With HSE06, we obtain for Mg5Y [P6/mmm] (remark: doubtful: it includes the strain energy of another functional's geometry) a relative energy E_rel (reference: Cmmm structure) of 45.07 meV atom⁻¹.

With BEEF-vdW, we obtain for beta-U3O8 (remark: doubtful: it includes the strain energy of another functional's geometry) a relative energy E_rel (reference: Cmmm structure) of 1.15 meV atom⁻¹.

With LDA, we obtain for Mo2Co3Al [P4/mmm] (remark: doubtful: it includes the strain energy of another functional's geometry) a relative energy E_rel (reference: Cmmm structure) of -83.23 meV atom⁻¹.